Calculated properties

pristine α-Al2O3(0001), ordered monolayer of the carboxylic acid C5H10O2 (R-COOH → RCOO* + H*, R = butyl, H* on a surface anion) by optB88-vdW on rev-vdW-DF2 geometries (remark: not checked against measurements; a small difference, which magnifies errors; at one density or more, a surface atom has sunk, which raises the work function, and another form may be as low) → reaction energy per added molecule (on going from 2.56 to 3.41 per nm², negative if favourable) -2.2 eV, reaction energy per added molecule (on going from 3.41 to 5.11 per nm², negative if favourable) -2.7 eV
adsorbate-free Cu(111) surface, ordered monolayer of the carboxylic acid C13H10O2 (R-COOH → RCOO* + ½ H2, R = biphenyl-4-yl) by optB88-vdW on rev-vdW-DF2 geometries (remark: not checked against measurements; a small difference, which magnifies errors) → reaction energy per added molecule (on going from 3.64 to 4.55 per nm², negative if favourable) -2.1 eV, reaction energy per added molecule (on going from 4.55 to 5.21 per nm², negative if favourable) -0.6 eV
bare W(110), ordered monolayer of the thiol C7H8S (R-SH → RS* + ½ H2, R = benzyl) by r2SCAN+rVV10 on rev-vdW-DF2 geometries (remark: not checked against measurements; a small difference, which magnifies errors) → reaction energy per added molecule (on going from 3.54 to 4.04 per nm², negative if favourable) -2.5 eV, reaction energy per added molecule (on going from 4.04 to 4.72 per nm², negative if favourable) -2.5 eV
amorphous HfO2 surface with an OH density of 6.7 nm⁻², inhibitor layer of aniline (bound by aniline + OH* → C6H6N* + H2O), 1.19 nm² cell by rev-vdW-DF2//r2SCAN+rVV10 (remark: r2SCAN+rVV10 missed its lab check on layers' densities and losses; one patch of a glass that a learned potential made) → reaction energy per added molecule (from 0 to 0.8 per nm²) 0.34 eV, reaction energy per added molecule (from 0.8 to 1.7 per nm²) 0.30 eV, reaction energy per added molecule (from 1.7 to 2.5 per nm²) 0.36 eV, reaction energy per added molecule (from 2.5 to 3.3 per nm²) 0.30 eV
amorphous SiO2 with 4.1 OH per nm², inhibitor layer of butanethiol (bound by BuSH + OH* → C4H9S* + H2O), 1.45 nm² cell by ωB97M-V//r2SCAN+rVV10 (remark: r2SCAN+rVV10 missed its lab check on layers' densities and losses; one patch of a glass that a learned potential made; the slab has a lower form; this layer may not form) → reaction energy per added molecule (from 0 to 0.7 per nm²) 0.20 eV, reaction energy per added molecule (from 0.7 to 1.4 per nm²) 0.33 eV, reaction energy per added molecule (from 1.4 to 2.1 per nm²) 0.10 eV, reaction energy per added molecule (from 2.1 to 2.8 per nm²) 0.24 eV